First-principles data

Calculations on BaSrMg in F-43m with hybrid DFT (HSE06) yield a cell volume per atom of 54 Å3/atom.
Calculations on magnesium metagermanate in Pmma with rev-vdW-DF2 yield an enthalpy of formation of -2.3 eV/atom. In the lab, MgGeO3 (phase not stated) shows a formation enthalpy of -1208.3 kJ/mol (298 K).
Calculations on ordered Sn0.375Si0.125Ge0.5 in Amm2 (-0.5% (100) biaxial strain) with DFT (r2SCAN) (remark: without LO-TO splitting) yield a maximum zone-center phonon frequency (no LO-TO splitting) of 346 cm⁻¹.
With hybrid DFT (HSE06), we obtain for Ta2CoAl3 in R-3m ([11-20] axis strained uniaxially by +1%) a min. optical phonon freq. at Γ (imag. as negative) of 103.0 cm⁻¹.
With r2SCAN+SOC, we obtain for Pt2AuAg3 in P4/mmm (at a pressure of 3 GPa) a density of states within about 0.2 eV of the Fermi energy of 0.441 states/eV per atom.
With optB88-vdW, we obtain for BaCuBiTe3 in P21/m a me* of 0.22 m0.
Calculations on Ba2ScAuO4 in P4/mmm (at the lattice parameters of Ba2ScAgO4) with DFT (r2SCAN) (remark: without LO-TO splitting) yield a maximum zone-center phonon frequency (no LO-TO splitting) of 655 cm⁻¹.
With r2SCAN+D3(BJ), we obtain for Zr3Sn2S5Se5 in P3m1 a volumetric mass density of 4.859 g/cm³, a mean nearest-neighbour (NN) spacing of 2.621 Å, an a-axis length of 3.733 Å, a lattice parameter c of 30.20 Å and a Zr-site bond length averaged over the 6 nearest neighbours of 2.628 Å.
Calculations on Ti3Mo3Ge2Si in P-62m (-2% uniaxial strain along [0001]) with PBEsol+DMFT yield a computed band-gap energy of 0.0 eV.
With rVV10, we obtain for InBr2Cl in P1 a computed direct gap Eg,dir of 2.282 eV.
Calculations on beryllium oxide in P42/mnm ([001] axis strained uniaxially by +1%) with DFT (PBEsol) yield a computed band-gap energy of 7.1 eV. Measurements on unstrained BeO (P63mc) find a band gap of 10.59 eV (ground-state structure, not zinc-blende).
Calculations on BaMg4Ge2Si in P4/mmm with DFT-LDA yield a cell volume per atom of 22 Å3/atom.